Computed values

Task: estimate the r2SCAN result for tantalum oxyphosphate (TaO(PO4)) [Pnma, #62].
Answer: spin-orbit-corrected cohesive energy E_coh 6.40 eV atom⁻¹

Task: estimate the r2SCAN result for KCuHfS3 [Cmcm, #63].
Answer: spin-orbit-corrected cohesive energy E_coh 4.74 eV atom⁻¹

Task: estimate the r2SCAN result for HfS2 [Fd-3m].
Answer: spin-orbit-corrected cohesive energy E_coh 5.75 eV atom⁻¹

Task: estimate the r2SCAN result for Ta2O5 [Cm].
Answer: spin-orbit-corrected cohesive energy E_coh 7.21 eV atom⁻¹
In experiments on Ta2O5 (rhombic), the cohesive energy is 7.1745 eV per atom (0 K).

Q: What does r2SCAN give for high-temperature La2WO6?
A: The spin-orbit-corrected cohesive energy E_coh is 6.86 eV atom⁻¹.

Q: What does r2SCAN give for cubic calcium metatantalate?
A: The spin-orbit-corrected cohesive energy E_coh is 6.99 eV atom⁻¹.

Q: What does r2SCAN give for La2WN4 [Fddd, #70]?
A: The spin-orbit-corrected cohesive energy E_coh is 6.33 eV atom⁻¹.

Task: estimate the r2SCAN result for tungsten trioxide (WO3) [Pbcm, #57].
Answer: spin-orbit-corrected cohesive energy E_coh 6.33 eV atom⁻¹
Experiment gives WO3 (P21/c) a cohesive energy of 2439.8 kJ/mol (atomisation enthalpy at 298 K).

Q: What does r2SCAN give for pyrite-type platinum pernitride?
A: The spin-orbit-corrected cohesive energy E_coh is 4.56 eV atom⁻¹.

Task: estimate the r2SCAN result for La3WN5 [I4/mcm].
Answer: spin-orbit-corrected cohesive energy E_coh 6.22 eV atom⁻¹